compound	symmetry	functional	result
Mn(OH)Br	C2/m	r2SCAN+U+rVV10	mean Bader basin volume (Mn) 11.3 Å³; mean Bader basin volume (O) 15.2 Å³; mean Bader basin volume (H) 2.6 Å³; mean Bader basin volume (Br) 32.8 Å³
La$_2$Pd$_3$Si	Fmmm	r²SCAN	mean Bader basin volume (La) 22.0 Å³; mean Bader basin volume (Pd) 24.1 Å³; mean Bader basin volume (Si) 19.2 Å³
Tl2ScNpS4	P2/m	r2SCAN+rVV10	mean Bader basin volume (Tl) 29.0 Å³; mean Bader basin volume (Sc) 10.6 Å³; mean Bader basin volume (Np) 20.4 Å³; mean Bader basin volume (S) 27.7 Å³
Ag$_3$Zn$_8$Ga$_2$	R$\bar{3}$m	r²SCAN	mean Bader basin volume (Ag) 19.2 Å³; mean Bader basin volume (Zn) 14.7 Å³; mean Bader basin volume (Ga) 17.4 Å³
C7H10O4S2	Cc	r2SCAN+rVV10	mean Bader basin volume (C) 7.9 Å³; mean Bader basin volume (H) 6.1 Å³; mean Bader basin volume (O) 17.2 Å³; mean Bader basin volume (S) 19.3 Å³
Pr$_7$C$_3$I$_{10}$	P$\bar{1}$	r2SCAN+rVV10	mean Bader basin volume (Pr) 22.2 Å³; mean Bader basin volume (C) 16.2 Å³; mean Bader basin volume (I) 47.0 Å³
B2 NiGa	Pm$\bar{3}$m	r²SCAN	mean Bader basin volume (Ni) 12.0 Å³; mean Bader basin volume (Ga) 11.8 Å³
CsNaInI$_3$	P2$_1$/m	r2SCAN+rVV10	mean Bader basin volume (Cs) 41.3 Å³; mean Bader basin volume (Na) 10.6 Å³; mean Bader basin volume (In) 33.0 Å³; mean Bader basin volume (I) 55.7 Å³
Ag$_4$ZnGa$_3$	Immm	r²SCAN	mean Bader basin volume (Ag) 17.8 Å³; mean Bader basin volume (Zn) 14.7 Å³; mean Bader basin volume (Ga) 16.6 Å³
FeNi$_5$Al$_6$	Cmmm	r²SCAN	mean Bader basin volume (Fe) 18.7 Å³; mean Bader basin volume (Ni) 17.6 Å³; mean Bader basin volume (Al) 5.8 Å³
SrMgAg$_2$Au$_4$	R$\bar{3}$m	r²SCAN	mean Bader basin volume (Sr) 18.7 Å³; mean Bader basin volume (Mg) 5.8 Å³; mean Bader basin volume (Ag) 18.9 Å³; mean Bader basin volume (Au) 26.0 Å³
Sr2Ga5Al3	P-4m2	r²SCAN	mean Bader basin volume (Sr) 19.5 Å³; mean Bader basin volume (Ga) 23.6 Å³; mean Bader basin volume (Al) 19.0 Å³
Ba$_2$PtAu$_3$	Pmm2	r²SCAN	mean Bader basin volume (Ba) 26.0 Å³; mean Bader basin volume (Pt) 28.4 Å³; mean Bader basin volume (Au) 28.8 Å³
YAg4Al2	I4/mmm	r²SCAN	mean Bader basin volume (Y) 15.8 Å³; mean Bader basin volume (Ag) 21.5 Å³; mean Bader basin volume (Al) 13.0 Å³
Sr$_6$MgZn$_2$	Immm	r²SCAN	mean Bader basin volume (Sr) 31.6 Å³; mean Bader basin volume (Mg) 70.7 Å³; mean Bader basin volume (Zn) 52.2 Å³
Dy$_4$Ni$_{10}$Ga$_{21}$	C2/m	r²SCAN	mean Bader basin volume (Dy) 15.6 Å³; mean Bader basin volume (Ni) 14.2 Å³; mean Bader basin volume (Ga) 15.3 Å³